strontium lanthanum antimonide SrLa₄Sb₅ in Immm
functional: r²SCAN+rVV10
4d-projected local density of states at the Fermi level per eV per strontium atom: 0.22
5d-projected local density of states at the Fermi level per eV per lanthanum atom: 0.18
4f-projected local density of states at the Fermi level per eV per lanthanum atom: 0.099
5s-projected local density of states at the Fermi level per eV per antimony atom: 0.003
5p-projected local density of states at the Fermi level per eV per antimony atom: 0.70

Hf₂GeP in P6₃/mmc
functional: DFT (r2SCAN)
ε′(633 nm): 11
imaginary permittivity ε″ at 633 nm: 21